First-principles data

Dicarbonyl(cyclopentadienyl)(ethyl)ruthenium adsorbed on a full inhibitor layer of aniline (bound by aniline → C6H6N* + ½ H2; 5.4 per nm²) on bare copper(111) (surface cell area 1.48 nm²) was studied in r2SCAN+rVV10, where its closest H···H contact between the adsorbed molecule and the inhibitor layer equals 2.13 angstrom, its z-position of the precursor Ru relative to the top heavy atom of the undisturbed layer equals 4.0 angstrom and its total Bader charge of the adsorbed molecule equals -0.01 e.
Bis(tert-butylimido)bis(dimethylamido)molybdenum adsorbed on a full inhibitor layer of butanethiol (bound by BuSH → C4H9S* + ½ H2; 6.1 per nm²) on bare tungsten(110) (surface cell area 1.48 nm²) was studied in r2SCAN+rVV10, where its closest H···H contact between the adsorbed molecule and the inhibitor layer equals 2.33 angstrom, its z-position of the precursor Mo relative to the top heavy atom of the undisturbed layer equals 4.6 angstrom and its total Bader charge of the adsorbed molecule equals 0.01 e.
Within r2SCAN+rVV10, bis(cyclopentadienyl)dimethylhafnium adsorbed on a full inhibitor layer of trimethoxy(propyl)silane (bound by Si(nPr)(OMe)3 → SiC6H15O3* + ½ H2; 1.9 per nm²) on bare ruthenium(0001) (surface cell area 1.57 nm²) is found to have a closest H···H contact between the adsorbed molecule and the inhibitor layer of 2.18 angstrom, a z-position of the precursor Hf relative to the top heavy atom of the undisturbed layer of 2.1 angstrom and a total Bader charge of the adsorbed molecule of 0.01 e.